DFT results

At the r2SCAN+rVV10 level, the band of the O-H stretch of weakly hydrogen-bonded OH bonded to Hf and Si (one mode per cell) at the reacting site after the step Ga-O-H* + HfCl4 → Ga-O-HfCl3* + HCl (earlier: GaMe3 binds at O-H and loses Me as CH4, then H2O replaces the grafted group's Me with OH, releasing CH4 (twice)) on α-cristobalite SiO2(101) with 4.9 single silanols per nm² (1.6 nm² cell) (remark: the product may have lower forms) shows a mean length of the stretching bonds of 0.978 Å, a Cartesian force constant between the bond's two atoms (along the bond) of 42.8 eV/Å² and a hydrogen-bond length from H to O of 2.32 Å.